Computed values

1. HCl-modified H-Si(111) (originally one H on each top Si, 5.2 HCl/nm² added), recoil ejection of SiCl3 from the surface, individual trajectory after a 6.102 eV surface-normal kick toward the vacuum on SiCl₃ as a whole, linked to the slab by 1 Si–Si bond, its Si located 1.72 Å below the uppermost atom, 1.15 nm² cell at 0 K: r2SCAN molecular dynamics largest slab-atom displacement at the moment the ejected SiCl₃(SiH₂) comes clear 1.09 Å
2. initially clean Cu(111) surface with Br at a coverage of 1.5 × 10¹⁴ cm⁻², recoil ejection of CuBr from the surface, kick along the outward normal to the group CuBr as a whole with ligands that it shared with its neighbours, which has 9 Cu-Cu and 2 Br-Cu bonds to the surface and whose Cu lies 2.02 Å below the highest atom, 0.66 nm² cell at 0 K, one trajectory after a recoil of 5.29 eV: r2SCAN molecular dynamics largest slab-atom displacement at the moment the ejected CuBr comes clear 0.19 Å
3. restructured a-Si₃N₄ with NH₂ and NH, recoil ejection of NH from the surface, 10.53 eV center-of-mass recoil of NH along the outward normal, with its N atom 2.12 Å below the highest atom and 2 N-Si bonds to the substrate, cell area 1.16 nm², T = 0 K, one trajectory: r2SCAN molecular dynamics (remark: a learned potential made the glass) largest slab-atom displacement at the moment the ejected NH comes clear 1.44 Å
4. Si0.5Ge0.5(100)-(2×1), with one H on each dimer atom, then modified (added HCl: 2.4 per nm²), recoil ejection of GeH2 from the surface, kick along the outward normal to the group GeH2 as a whole, which has 2 Ge-Ge bonds to the surface and whose Ge lies 3.11 Å below the highest atom, 1.22 nm² cell at 0 K, one trajectory after a recoil of 5.174 eV: r2SCAN molecular dynamics largest slab-atom displacement at the moment the ejected GeH₂ comes clear 1.74 Å
5. fluorinated monoclinic HfO2(001), with 7.6 bridging F per nm², recoil ejection of Hf from the surface, kick along the outward normal to the Hf atom, which has 4 Hf-O and 2 Hf-F bonds to the surface and lies 1.13 Å below the highest atom, 1.06 nm² cell at 0 K, one trajectory after a recoil of 17.35 eV: r2SCAN molecular dynamics (remark: may be off, as the trajectory didn't conserve energy well) largest slab-atom displacement at the moment the ejected HfF₂O comes clear 1.30 Å